Ca2Au3Zn in Cm
functional: r²SCAN
average QTAIM charge of Ca: 1.44 e
average QTAIM charge of Au: -0.99 e
average QTAIM charge of Zn: 0.09 e

Y3Ni3In in Cmcm
functional: r²SCAN
plasma frequency ω_p: 2.88 eV
square root of the mean-square Fermi velocity: 2.90 ×10⁵ m/s
interconnect figure of merit ρλ: 19.1 ×10⁻¹⁶ Ω m²
min. plasma freq.: 2.25 eV
Drude plasma energy (maximum over directions): 3.58 eV
resistivity scaling figure of merit ρλ for the best axis: 14.0 ×10⁻¹⁶ Ω m²

Rb2AgHgCl6 in P21/c
functional: r2SCAN+rVV10
distance to the convex hull: 28 meV per atom
energy of cohesion: 2.74 eV per atom
mass density: 4.10 g/cm^3
ΔE_f with SOC: -1.390 eV per atom

Heusler Au₂MnAl
functional: r²SCAN
logarithmic volume derivative of the magnetic moment: 0.40
incompressibility K: 133 GPa

AlCmO₃ in R-3c
functional: r²SCAN
highest spin moment in any atom-centred sphere: 6.44 Bohr magnetons

CsSbTeO₆ in P312
functional: HSE06
theoretical VBM–CBM gap: 4.50 eV

MgP2 in Pna21
functional: r²SCAN
density of states effective mass for electrons: 1.5 mₑ
effective DOS N_c (T = 300 K): 4.5e+19 cm^-3
splitting between the lowest and second-lowest conduction bands: 0.00 eV
valence-band hole effective mass: 1.1 mₑ
density-of-states mass m_d* for holes: 1.6 mₑ
N_v at 300 K: 4.9e+19 cm^-3

Co₂₄Pt₅ in I-43m
functional: r²SCAN
rigidity modulus: 67.8 GPa
Young's modulus E: 185 GPa
Poisson's coefficient ν: 0.36
mass density: 11.8 g/cm^3
incompressibility K: 223 GPa
universal anisotropy factor A_U: 0.62

LiVFeSi in F-43m
functional: r²SCAN
atomic volume: 10.9 Å^3/atom

YPt₄ in Imma
functional: r²SCAN
imaginary part of the interband dielectric function at 0.5 eV: 58
imaginary part of the interband dielectric function at 0.75 eV: 51
imaginary part of the interband dielectric function at 1 eV: 47
imaginary part of the interband dielectric function at 1.25 eV: 37
imaginary part of the interband dielectric function at 1.5 eV: 36
imaginary part of the interband dielectric function at 2 eV: 24

BaNi5P2 in Immm
functional: r²SCAN
Fermi-level DOS projected onto Ba 5d orbitals (per eV per Ba atom): 0.38
Fermi-level DOS projected onto Ni 3d orbitals (per eV per Ni atom): 0.77
Fermi-level DOS projected onto P 3p orbitals (per eV per P atom): 0.47

Hf₂WZn in P4/mmm
functional: r²SCAN
ρλ along the worst axis: 17.5 ×10⁻¹⁶ Ω m²

ZrRhPdIn in F-43m
functional: r²SCAN
unscreened intraband plasma energy: 4.31 eV
lowest plasmon energy: 12.93 eV
solar absorptance of an opaque sample: 47 %
VLT (10 nm film): 30 %
interband ε_2 averaged over 800–2500 nm: 30

fcc nickel
functional: r²SCAN
avg. Bader vol. (Ni): 10.5 Å3

La₃In₄Ga₂ in C2/m
functional: r²SCAN
DOS at E_F: 0.52 per eV per atom

PtSn4-type IrSn₄
functional: r²SCAN
heat of formation: -0.15 eV per atom

C₃₆H₁₂F₄N₄ in P-1
functional: r2SCAN+rVV10
nearest-neighbour C–H distance: 1.08 Å
nearest-neighbour C–N distance: 1.16 Å
nearest-neighbour C–F distance: 1.33 Å
smallest carbon–carbon separation d_min: 1.36 Å

Y₅Ru₂Ga in I4/mcm
functional: r²SCAN
atomic volume: 24.4 Å^3/atom

V₂Ir₃Ga in P4/mmm
functional: r²SCAN
single-crystal elastic constant C11: 487 GPa
single-crystal elastic constant C12: 98.4 GPa
single-crystal elastic constant C13: 197 GPa
single-crystal elastic constant C33: 378 GPa
single-crystal elastic constant C44: 132 GPa
single-crystal elastic constant C66: 89.0 GPa

VFeRuSi in F-43m
functional: r²SCAN
nearest-neighbour Fe–Si distance: 2.51 Å
nearest-neighbour V–Fe distance: 2.51 Å
nearest-neighbour V–Ru distance: 2.51 Å

Cu₂Au₄AlSb in R-3m
functional: r²SCAN
plasma frequency ω_p: 6.45 eV
square root of the mean-square Fermi velocity: 9.13 ×10⁵ m/s
interconnect figure of merit ρλ: 11.3 ×10⁻¹⁶ Ω m²
min. plasma freq.: 6.38 eV
Drude plasma energy (maximum over directions): 6.59 eV
resistivity scaling figure of merit ρλ for the best axis: 10.7 ×10⁻¹⁶ Ω m²

Ag₂FeI₄ in I-42m
functional: r2SCAN+U+rVV10
m_h* (ab plane): 1.8 mₑ
m_h* along c: 2.8 mₑ

NaNbCl₆ (sodium hexachloroniobate) in P2₁/c
functional: r2SCAN+rVV10
average QTAIM charge of Na: 0.89 e
average QTAIM charge of Nb: 2.45 e
average QTAIM charge of Cl: -0.56 e

Y₈Bi₃SbTe₄ in R-3m
functional: r2SCAN+rVV10
unscreened intraband plasma energy: 4.25 eV
lowest plasmon energy: 1.28 eV
width of the transparency window above the plasmon: 0.00 eV
solar absorptance of an opaque sample: 59 %
VLT (10 nm film): 48 %
spectral width of the hyperbolic regime: 0.00 eV